Calculated properties

| compound | symmetry | system | theory | remark | result |
|---|---|---|---|---|---|
| ScAuAg | - | film with its surfaces parallel to the (110) planes, around 7 angstroms thick, outermost silver swapped out for cadmium | AM05 | - | density of states within about 0.2 eV of the Fermi energy 0.509 states/eV per atom |
| Ge3Sb2Se3Te3 | P1, no. 1 | - | hybrid DFT (HSE06) | doubtful: the average over energy may be far from the value at the Fermi level itself, and can even change the other way | density of states within about 0.4 eV of the Fermi energy 0.163 states/eV per atom |
| CaTaGe | P4/nmm | (101) surface, 3.6 Å film | DFT-PBEsol | - | workfunction 2.63 eV |
| TiNbRu6 | P4/mmm, no. 123 | neutral Ru antisite on the Nb site (Ru_Nb), supercell of 32 atoms | r2SCAN+SOC | - | density of states within about 0.4 eV of the Fermi energy 1.113 states/eV per atom |